crystal  symmetry  system  method  remark  result  experiment
SrPtZn  Ima2  +1.6% equibiaxial strain in (001)  GGA-PBE  -  d_max from Zn to its first coordination shell 2.842 Å; ε_zz (z normal to the (001) plane) -1.330 %  -
ZrTa3Si4  Pmm2  -  MACE-MPA-0 (machine-learned potential)  doubtful: it relaxed to a cell whose proportions differ from the given one's by over 8%  frequency of the lowest Γ-point optical mode (negative values denote imaginary frequencies) -61.87 cm⁻¹  -
CdZn2S3  P3m1  +2.4% equibiaxial strain in (0001)  GW (G0W0 from PBEsol)  -  calculated minimum direct band gap 2.145 eV  -
Ti3InN  Pm-3m  at 1.5 GPa  SevenNet-0 (machine-learned potential)  -  atomic volume 15 Å³/atom  -
Pb2BiTaO6  Amm2  -3% biaxial strain in the (100) plane  GGA-PBEsol  -  a-axis length 8.228 Å; lattice parameter b 6.140 Å; lattice constant c 6.321 Å; volumetric mass density 9.362 g/cm³; average nearest-neighbor distance ⟨d_NN⟩ 2.058 Å; shortest Ta–neighbor distance in the first coordination shell 1.861 Å  -
zinc-blende GaAs  F-43m  +3% equibiaxial strain in (001), other strain components zero  GGA-PBEsol  -  strain energy 17.94 meV per atom; average in-plane normal stress (+ tensile, − compressive) 4.065 GPa  -
HgZnS2  Cm  -  SCAN  -  orientationally averaged effective hole mass (harmonic average) 0.290 m_e  -
TiC  P6_3mc  -  LAK  doubtful: it includes the strain energy of another functional's geometry  E_f -0.5 eV per atom  TiC (Fm-3m): formation enthalpy -184.1 kJ/mol (298.15 K, oxygen bomb calorimetry)